## diffusion of the Si self-interstitial along the (112)[1-10] symmetric tilt grain boundary in C11b MoSi2
DFT (PBEsol) results
remark: not checked against measurements
E_seg relative to the same defect in bulk MoSi2 (negative = bound): -4.10 eV